{"compound": "In2S5", "space_group": "Cc", "method": "r2SCAN+rVV10", "electron effective mass [m_e]": 0.35}
{"compound": "C15H13N3O2", "space_group": "P-1", "method": "r2SCAN+rVV10", "nearest neighbours (H–N) [Å]": 1.01, "nearest neighbours (C–H) [Å]": 1.08, "nearest neighbours (C–O) [Å]": 1.21, "nearest neighbours (C–N) [Å]": 1.31, "nearest neighbours (C–C) [Å]": 1.38}
{"compound": "EuAmO4", "space_group": "R-3m", "method": "r²SCAN", "site moments (Eu) [μB]": 5.98, "site moments (Am) [μB]": 4.22}
{"compound": "SrCaMg", "space_group": "I4mm", "method": "r²SCAN", "shear modulus [GPa]": 11.3, "Young's modulus [GPa]": 28.3, "Poisson ratio": 0.25, "density [g/cm³]": 2.14, "hydrostatic bulk modulus [GPa]": 19.1, "universal anisotropy index": 1.6}
{"compound": "Pb2YInS5", "space_group": "Cmc21", "method": "r2SCAN+rVV10", "nearest neighbours (In–S) [Å]": 2.40, "nearest neighbours (Y–S) [Å]": 2.69, "nearest neighbours (Pb–S) [Å]": 2.84}
{"compound": "K2CaSnS4", "space_group": "I-42m", "method": "r2SCAN+rVV10", "electron density of states mass [m_e]": 0.49, "effective density of conduction states at 300 K [per cm³]": 8.7e+18, "distance to the next conduction band [eV]": 1.56, "hole mass [m_e]": 1.7, "hole density of states mass [m_e]": 2.9, "effective density of valence states at 300 K [per cm³]": 1.2e+20}
{"compound": "calcium sulfite hemihydrate (Ca2(SO3)2·H2O)", "method": "r2SCAN shifted to the HSE06 gap", "refractive index at long wavelengths": 1.65, "electronic permittivity": 2.72, "refractive index at 589 nm": 1.67, "birefringence at long wavelengths": 0.045, "birefringence at 589 nm": 0.048, "Abbe number": 53}
{"compound": "Ba2Rh3IrSn4", "space_group": "P-4m2", "method": "r²SCAN", "electrons per atom (filled shells, Ba 5p)": 6.0, "band centre from the Fermi level (filled shells, Ba 5p) [eV]": -13.33, "electrons per atom (filled shells, Rh 4d)": 8.6, "band centre from the Fermi level (filled shells, Rh 4d) [eV]": -2.23, "electrons per atom (filled shells, Ir 5d)": 8.3, "band centre from the Fermi level (filled shells, Ir 5d) [eV]": -2.54}